Calculated properties

crystal & symmetry & case & theory & result \\
\hline
spinel zinc rhodium oxide & - & - & r2SCAN meta-GGA & lattice thermal conductivity in its best direction at 300 K by the Boltzmann equation in r2SCAN 52.40 W/(m K); rise in the lattice thermal conductivity in r2SCAN at 300 K with one isotope of each element 4.17 % \\
Cd$_3$BeS$_4$ & I$\bar{4}$2m & - & r2SCAN meta-GGA & lattice thermal conductivity in its best direction at 300 K by the Boltzmann equation in r2SCAN 6.72 W/(m K) \\
sodium sulfite & P$\bar{3}$ & - & r2SCAN meta-GGA & lattice thermal conductivity in its best direction at 300 K by the Boltzmann equation in r2SCAN 1.33 W/(m K); mean lattice thermal conductivity with one isotope of each element at 300 K by the Boltzmann equation in r2SCAN 1.20 W/(m K); share of the heat-carrying phonons' scattering that is by four-phonon collisions at 300 K by the Boltzmann equation in r2SCAN 38.4 %; free path beyond which half of the heat is carried at 300 K by the Boltzmann equation in r2SCAN 4.8 nm; lattice thermal conductivity along a at 300 K by the Boltzmann equation in r2SCAN 1.33 W/(m K); lattice thermal conductivity along b at 300 K by the Boltzmann equation in r2SCAN 1.33 W/(m K) \\
Cs$_2$NaVO$_4$ & P2$_1$/m & - & r2SCAN+rVV10 & lattice thermal conductivity in its best direction at 300 K by the Boltzmann equation in r2SCAN 1.15 W/(m K) \\
Ba$_3$In$_2$Te$_2$S$_4$ & Imm2 & temperature: 300 & r2SCAN meta-GGA & lattice thermal conductivity in its best direction at 300 K by the Boltzmann equation in r2SCAN 1.53 W/(m K); mean lattice thermal conductivity with one isotope of each element at 300 K by the Boltzmann equation in r2SCAN 0.99 W/(m K); share of the heat-carrying phonons' scattering that is by four-phonon collisions at 300 K by the Boltzmann equation in r2SCAN 13.6 %; free path beyond which half of the heat is carried at 300 K by the Boltzmann equation in r2SCAN 8.2 nm; lattice thermal conductivity along a at 300 K by the Boltzmann equation in r2SCAN 1.53 W/(m K); lattice thermal conductivity along b at 300 K by the Boltzmann equation in r2SCAN 0.65 W/(m K) \\
strontium metavanadate & Pnma & - & r2SCAN meta-GGA & lattice thermal conductivity in its best direction at 300 K by the Boltzmann equation in r2SCAN 6.58 W/(m K) \\
B1 yttrium nitride & - & - & r2SCAN meta-GGA & lattice thermal conductivity in its best direction at 300 K by the Boltzmann equation in r2SCAN 21.22 W/(m K) \\
Ca2Si5N8 & Cc & - & r2SCAN meta-GGA & lattice thermal conductivity in its best direction at 300 K by the Boltzmann equation in r2SCAN 7.54 W/(m K) \\
RuSi$_2$ & Cmce & - & r2SCAN meta-GGA & lattice thermal conductivity in its best direction at 300 K by the Boltzmann equation in r2SCAN 21.38 W/(m K) \\
ordered Mg$_{0.5}$Hg$_{0.25}$Cd$_{0.25}$Se & I$\bar{4}$2m & - & r2SCAN+rVV10 & lattice thermal conductivity in its best direction at 300 K by the Boltzmann equation in r2SCAN 2.22 W/(m K); share of the lattice thermal conductivity in r2SCAN with dispersion forces at 300 K that is left in grains of 50 nm 59.8 % \\
CuMg$_2$InS$_4$ & Pmn2$_1$ & temperature: 300 & r2SCAN meta-GGA & lattice thermal conductivity in its best direction at 300 K by the Boltzmann equation in r2SCAN 6.79 W/(m K); mean lattice thermal conductivity with one isotope of each element at 300 K by the Boltzmann equation in r2SCAN 6.28 W/(m K); share of the heat-carrying phonons' scattering that is by four-phonon collisions at 300 K by the Boltzmann equation in r2SCAN 12.9 %; free path beyond which half of the heat is carried at 300 K by the Boltzmann equation in r2SCAN 147.3 nm; lattice thermal conductivity along a at 300 K by the Boltzmann equation in r2SCAN 6.79 W/(m K); lattice thermal conductivity along b at 300 K by the Boltzmann equation in r2SCAN 5.52 W/(m K) \\
karrooite (magnesium dititanate) & Cmcm & temperature: 300 & r2SCAN meta-GGA & lattice thermal conductivity in its best direction at 300 K by the Boltzmann equation in r2SCAN 10.85 W/(m K); mean lattice thermal conductivity with one isotope of each element at 300 K by the Boltzmann equation in r2SCAN 9.98 W/(m K); share of the heat-carrying phonons' scattering that is by four-phonon collisions at 300 K by the Boltzmann equation in r2SCAN 7.2 %; free path beyond which half of the heat is carried at 300 K by the Boltzmann equation in r2SCAN 67.7 nm; lattice thermal conductivity along a at 300 K by the Boltzmann equation in r2SCAN 10.85 W/(m K); lattice thermal conductivity along b at 300 K by the Boltzmann equation in r2SCAN 9.30 W/(m K) \\
tetragonal hafnium oxide & - & - & r2SCAN meta-GGA & lattice thermal conductivity in its best direction at 300 K by the Boltzmann equation in r2SCAN 4.14 W/(m K) \\
2H-tin disulfide & P$\bar{3}$m1 & - & r2SCAN+rVV10 & lattice thermal conductivity in its best direction at 300 K by the Boltzmann equation in r2SCAN 16.11 W/(m K) \\
Zn$_4$BeS$_5$ & I$\bar{4}$m2 & - & r2SCAN meta-GGA & lattice thermal conductivity in its best direction at 300 K by the Boltzmann equation in r2SCAN 21.37 W/(m K) \\
ordered Ga$_{0.5}$Al$_{0.5}$N & P3m1 & - & r2SCAN meta-GGA & lattice thermal conductivity in its best direction at 300 K by the Boltzmann equation in r2SCAN 213.36 W/(m K) \\